First-principles data

| compound | symmetry | system | method | remark | result | measured |
|---|---|---|---|---|---|---|
| ScZn₁₂ | #12 | neutral interstitial hydrogen (Hᵢ), 26-site supercell, μ_Zn at the Zn-rich limit | PBEsol | - | defect formation energy 0.57 eV | - |
| Sb₂SSeTe | #160 | 2D slab, 3 ML | PBE+D3(BJ) | doubtful: the gap is so narrow that the bands may be inverted | CBM effective mass 0.13 mₑ | - |
| SnGeBi4Te8 | Cm | sheet, 2 layers | PBE+D3(BJ) | doubtful | work function 5.11 eV | - |
| TiPtSi | F-43m | (110) surface, 6.3 Å film | PET-OMAD-S (machine-learned potential) | - | surface energy 2.17 J/m² | - |
| ordered CdSe₀.₅S₀.₅ | #115 | - | Stillinger-Weber (force field) | - | cell volume per atom 26.2 Å³/atom | - |
| FeNiSi₂ (100) surface | #4 | d_slab = 4.5 Å | PBE | doubtful | ionisation energy 4.86 eV | - |
| FeCo (010) surface | #65 | d_slab = 8.1 Å | EAM (force field) | - | surface energy 1.78 J/m² | - |
| Bi₂Sb₄Te₉ | #12 | 2D slab, 1L | PBE+D3(BJ) | - | EA 4.20 eV | - |
| TiVO₄ | #113 | bismuth on the vanadium site (Bi(V)), 1-in-4 replacement | PBEsol | - | density of electronic states g(E) within roughly 0.4 eV on either side of the Fermi level 0.321 states/eV per atom; spin polarization ratio near the Fermi energy 64.69 %; total spin moment per cell 2 μ_B; largest local spin magnetic moment μ_spin 0.781 μ_B | - |
| B₂NAs | #115 | tellurium on the arsenic site (Te(As)), 1-in-8 replacement | PET-OMat-S (machine-learned potential) | - | ΔE_sub 3.16 eV | - |
| AuAg | R-3m | - | PBEsol | - | density of electronic states g(E) within roughly 0.2 eV on either side of the Fermi level 0.293 states/eV per atom; Fermi-surface average of vF 13.06 10⁵ m/s | - |
| ilmenite CoTiO₃ | - | tin on the titanium site (Sn(Ti)), 1-in-8 replacement | PBE | - | calculated largest energy gap near the Fermi level 0.312 eV; calculated energy gap between occupied and unoccupied states 0.028 eV | undoped CoTiO3 (R-3): band gap = 2.25 eV |